Computed values

formula, symmetry, functional, paramagnetic Curie–Weiss temperature [K]
Ba2FeRuO6, Fm-3m, r2SCAN, -325
IrNiLaO6, "P312, #149", r2SCAN, -65
Nb2Ti3, "I4/mmm, #139", r2SCAN, 216
Cr2Sc2C3, "C2/m, #12", r2SCAN, 132